Calculated properties

TiPt4Al3 (P4/mmm, no. 123) was studied in PET-OMat-S (machine-learned potential), where its elastic constant C44 equals 70.89 GPa and its VRH Poisson's ratio equals 0.397. Cs2KSnOF5 (I4mm, no. 107) was studied in SevenNet-l3i5+D3(BJ) (machine-learned potential), where its elastic constant C44 equals 12.79 GPa, its VRH Poisson's ratio equals 0.277, its polycrystalline longitudinal elastic wave velocity v_l equals 3.372 km/s, its shear sound speed (polycrystalline) equals 1.873 km/s and its Debye temperature (elastic) equals 228.7 K.